Simulation summary

Calculations on the gas-phase protolysis Ni(Me-amd)2 + HCOOH → Ni(Me-amd)(HCOO) + HMe-amd (HMe-amd: N,N'-dimethylacetamidine, Me-amd: N,N'-dimethylacetamidinate) with ωB97X-D3(BJ) (remark: spin-contaminated) yield a reaction entropy ΔS$_r$ (298 K, 1 bar) of 20.8 J/(mol K) and a vibrational zero-point term in Δ$_r$H of 2.5 kJ/mol.
With ωB97X-D3(BJ), we obtain for the gas-phase abstraction Rh(MeCp)(chd) + O → Rh(cyclo[C(CH2)CHCHCHCH])(chd) + OH (chd: 1,3-cyclohexadiene) a reaction entropy ΔS$_r$ (298 K, 1 bar) of 24.8 J/(mol K) and a vibrational zero-point term in Δ$_r$H of -14.3 kJ/mol.
With ωB97X-D3(BJ), we obtain for the gas-phase protolysis SiH3N(CH3)2 + HBr → SiH2BrN(CH3)2 + H2 a reaction entropy ΔS$_r$ (298 K, 1 bar) of -31.7 J/(mol K) and a vibrational zero-point term in Δ$_r$H of -5.1 kJ/mol.
Calculations on the gas-phase ligand exchange MeCpPtMe3 + TiCl$_4$ → MeCpPtMe2Cl + Ti(CH$_3$)Cl$_3$ with ωB97X-D3(BJ) yield a reaction entropy ΔS$_r$ (298 K, 1 bar) of 15.1 J/(mol K) and a vibrational zero-point term in Δ$_r$H of -4.0 kJ/mol.
With ωB97X-D3(BJ), we obtain for the abstraction reaction SiH$_2$I$_2$ + SiCl$_3$ → SiH$_2$I + SiCl$_3$I in the gas phase a reaction entropy ΔS$_r$ (298 K, 1 bar) of -0.3 J/(mol K) and a vibrational zero-point term in Δ$_r$H of -4.0 kJ/mol.
Calculations on the gas-phase insertion Ti(CH3)2Cp2 + SiH2 → Ti(SiH2CH3)(CH3)Cp2 with ωB97X-D3(BJ) yield a reaction entropy ΔS$_r$ (298 K, 1 bar) of -163.0 J/(mol K) and a vibrational zero-point term in Δ$_r$H of 18.6 kJ/mol.
Calculations on Al(C$_2$H$_5$)$_3$ + CH$_3$C(O)OH → Al(CH$_3$C(O)O)(C$_2$H$_5$)$_2$ + C$_2$H$_6$ (protonolysis, gas phase) with ωB97X-D3(BJ) yield a reaction entropy ΔS$_r$ (298 K, 1 bar) of -40.5 J/(mol K) and a vibrational zero-point term in Δ$_r$H of 4.2 kJ/mol.